compound  space group  system  theory  result
(331) PdOsSc2 surface  Fm-3m  -  r2SCAN+rVV10  surface energy σ 2.22 J/m^2
Ga3ZnY4  Imm2  -  G0W0 from r2SCAN  hot-electron lifetime at 2 eV (G0W0) 3.4 fs; λ_IMFP of electrons at an energy of 2 eV (G0W0) 1.3 nm; λ_IMFP of electrons at an energy of 5 eV (G0W0) 0.4 nm; G0W0 hole lifetime at 2 eV 1.9 fs; G0W0 hole inelastic mean free path at 2 eV 0.8 nm
MgCdZn2Te4  I-4  (101) surface  r2SCAN  surface energy σ 0.48 J/m^2
RuCu2Al7  P4/mnc  (103) surface  r2SCAN  work function φ 4.25 eV
Nb3HfC4  Pm-3m  -  the bands' velocities (r2SCAN, with PBEsol's spin-orbit correction)  plasma frequency ωp (r²SCAN, with any spin-orbit correction) 6.73 eV
bct Sn  I4/mmm  -  r2SCAN  net magnetization 0.00 μB/atom
(0001) In2Te surface  P-3m1  -  r2SCAN+rVV10  work function φ 3.81 eV
Sn2Ca3O7  Cmc2_1  -  HSE06  net magnetization 0.00 μB/atom
SnY5Te4  I4/m  -  r2SCAN+rVV10  crystallographic density Dx 6.10 g/cc; decomposition energy (negative if stable) 4 meV/atom; crystal binding energy relative to isolated atoms 5.00 eV/atom; density of states at the Fermi level 0.44 per eV per atom
Ti3Sr2O8  C2/m  -  phonons at Γ and the response to a field (r2SCAN+U)  static dielectric constant used in AMSET 45.5; effective POP energy 69 meV
AgGa3P2Se2  P-4m2  -  HSE06 with spin-orbit coupling where it matters, averaged at 300 K, over all directions  average hole effective mass (HSE06) 0.76 m_0
Cr2Sb2O11  R32  -  r2SCAN+U  volume 13.9 A^3/atom